Computed values

| crystal | space group | system | theory | average volume per atom [Å^3/atom] |
|---|---|---|---|---|
| Pd5CuTi2 | I4/mmm, no. 139 | under biaxial strain of -2.4% in the (001) plane | r²SCAN | 14.2 |